Calculated properties

SCAN predicts that C1 Hf2 Zr2 (P4/mmm) has a computed energy band gap of 0.00 eV.